First-principles data

ScSH (11-20) surface (P-6m2, no. 187), 5.2 Å film | TASK | ionization energy: 4.84 eV
LaGa2Al2 (I4/mmm, no. 139), Ge_Al defect, 5.56% Ge | r2SCAN | lattice constant a: 4.293 Å | lattice constant c: 11.03 Å | mean distance from the doped site to its 4 nearest neighbours: 2.635 Å | change in volume per atom: 0.277 %